Calculated properties

* orthorhombic Ca2BiTlS5 (No. 36), at 6 GPa: PBEsol computed lowest direct band-gap energy E_dir 0.719 eV
* tetragonal Mg3Hg2S5 (No. 119): r2SCAN stiffness matrix element C13 53.19 GPa, stiffness matrix element C33 69.44 GPa, stiffness matrix element C44 27.31 GPa, isotropic Poisson ratio (VRH) 0.362, longitudinal sound velocity vl (polycrystalline) 4.368 km/s, transverse sound velocity vt of the polycrystalline aggregate 2.034 km/s
* triclinic C8H7BrSe2 (No. 2): HSE06+D3 CBM effective mass 2.32 m₀
* monoclinic Ba2La2O5 (No. 14), +0.75% biaxial strain in the (001) plane: PET-OMat-S (machine-learned potential) cell volume per atom 18.9 Å³/atom
* monoclinic CsRbAgAs (No. 11), on the lattice of CsRbAgSb: r2SCAN (remark: doubtful) hole eff. mass (directional harmonic avg.) 2.002 m₀
* tetragonal YbPd2Pt (No. 123): PBEsol cell volume per atom 15.8 Å³/atom
* rhombohedral Sc2In2GaN5 (No. 160): SCAN computed lowest direct band-gap energy E_dir 2.250 eV
* tetragonal La2Au3Al4Ge (No. 115), -2% uniaxial strain along [100]: HSE06 cell volume per atom 20.5 Å³/atom
* tetragonal Ba2Au4InSi3 (No. 115): r2SCAN crystallographic density Dx 9.335 g/cm³, average distance from each atom to its closest neighbor 2.784 angstrom, lattice parameter a 4.570 angstrom, lattice parameter c 10.75 angstrom, avg. 1NN shell distance (Au site) 2.674 angstrom
* tetragonal TiAu4 (No. 87): HSE06 density of electronic states g(E) within roughly 0.2 eV on either side of the Fermi level 0.366 states/eV per atom
* orthorhombic Hg8SeTe7 (No. 25), -2.4% biaxial strain in the (001) plane: PET-OMAD-S (machine-learned potential) energy relative to the unstrained structure 3.695 meV per atom, mean biaxial stress (tension positive) -0.769 GPa
* MgRhCo2C (P4/mmm): PBEsol+DMFT largest lasting magnetic moment of any d shell in the paramagnetic regime 0.472 μ_B, largest instantaneous d-electron local moment 1.461 μ_B, mass enhancement m*/m 2.085
* wurtzite MgSe, -2.25% uniaxial strain along [11-20]: GLLB-SC CBM effective mass 0.24 m₀
* rhombohedral Y2Fe17 (No. 166): MACE-MPA-0 (machine-learned potential) E_form -0.01 eV/atom
* monoclinic Ag2SiTe3 (No. 8): WC (remark: doubtful: it includes the strain energy of another functional's geometry) E_form 0.14 eV/atom
* cubic Mo2ZnO4 (No. 227): WC computed band gap Eg 0.00 eV